Calculated properties

| Crystal | Space group | System | Functional | Remark | Result |
|---|---|---|---|---|---|
| ordered Mg₀.₇₅Hg₀.₂₅Se | P4̄3m, cubic | - | HSE03 | - | calculated bandgap 2.11 eV |
| HfTi₂SiC₄ | P3m1, trigonal | - | PET-OMat-S+D3(BJ) (machine-learned potential) | - | G_VRH 42.31 GPa; E_VRH 116.8 GPa; elastic stiffness constant C11 245.9 GPa; elastic stiffness constant C12 128.1 GPa; elastic stiffness constant C13 138.2 GPa; elastic stiffness constant C33 177.9 GPa |
| Mo3W3Pt2 | R32 | - | DFT (r2SCAN) | doubtful | density of states within about 0.2 eV of the Fermi energy 0.956 states/eV per atom |
| MoPd₄ | I4/m, tetragonal | (001) plane strained biaxially by +1% | DFT (r2SCAN) | - | a 6.268 Å; unit-cell edge length c 3.797 Å; crystal density 11.61 g/cm^3; mean distance to the closest neighbouring atom 2.717 Å; shortest Pd nearest-neighbour distance 2.716 Å; distance from Pd to its farthest first-shell neighbor 2.880 Å |
| Cd3Zn3SeTe5 | P3m1 | - | PET-MAD-S 1.6 (machine-learned potential) | - | frequency of the lowest Γ-point optical mode (negative values denote imaginary frequencies) 20.98 cm⁻¹ |
| InGaBi2S2 | Cm | +2.25% shear strain between [001] and [010] | r²SCAN+D3(BJ) | without LO-TO splitting | highest-frequency Γ mode without LO–TO splitting 293 cm⁻¹ |
| Al₂CO | P4̄m2, tetragonal | (001) plane strained biaxially by -1% | DFT (LDA) | - | E(ε) − E(0) 1.648 meV per atom; average in-plane stress (tensile positive) -2.311 GPa |
| CoSnCl₅F | P1, triclinic | under 0.5 GPa | r²SCAN+rVV10 | - | maximum local spin moment 2.601 μ_B |
| AlNbO₄ | P2/c, monoclinic | (100) plane strained biaxially by -2% | DFT-PBEsol | - | mean atomic volume 9.8 Å³ per atom |
| CrPtPdCu | F222 | - | DFT-PBEsol | - | mean atomic volume 13.4 Å³ per atom |
| Au₃SiF₇ | Cm, monoclinic | - | DFT-PBEsol | without LO-TO splitting | highest-frequency Γ mode without LO–TO splitting 802 cm⁻¹ |
| Sc₂InP | C2/m, monoclinic | - | optB86b-vdW | - | calculated bandgap 0.00 eV |
| RuGe₂ | C2/m, monoclinic | uniaxial strain ∥ [100]: -1% | hybrid DFT (HSE06) | - | mean atomic volume 15.2 Å³ per atom |
| SbGaSSe₂ | R3m, rhombohedral | - | r²SCAN+D3(BJ) | - | formation energy -0.48 eV atom⁻¹ |
| CdV₄GaC₂ | P6̄m2, hexagonal | - | DFT-PBEsol | - | elastic stiffness constant C33 293.0 GPa; elastic stiffness constant C44 108.3 GPa; VRH Poisson's ratio 0.228; longitudinal wave speed cL in a polycrystal 6.871 km s⁻¹; isotropic aggregate VS 4.077 km s⁻¹; elastic-constant Debye temperature TD 583.5 K |
| SrCu2O3 | Cmmm | - | DFT-PBEsol | - | density of states within about 0.2 eV of the Fermi energy 0.307 states/eV per atom |